Calculated properties

amorphous InGaZnO4 of low density (5.24 g/cm³), O atom (bonded to 2 In and 1 Ga at 1.81 to 2.20 Å), defect-free, quenched sample 5
functional: LAK on r2SCAN geometries
remark: such values missed their lab check; a learned potential made the glass
quadrupole coupling C_Q of ¹⁷O: 5.14 MHz